Q: What does DFT (r2SCAN) give for MgNiSn3 intermetallic (#65)?
A: The C_abs/V of a small sphere in water (400–700 nm) is 13 μm²/μm³ and the C_abs/V of a small sphere in water (700–1350 nm) is 4.8 μm²/μm³.

Q: What does r2SCAN+rVV10 shifted to the HSE06 gap give for C4H2O4Pb (#14)?
A: The refractive index in the long-wavelength limit is 1.87, the ε∞ is 3.49, the optical constant n at 589 nm is 1.91, the birefringence Δn at long wavelengths is 0.142, the birefringence Δn at 589 nm is 0.162 and the Abbe no. is 27.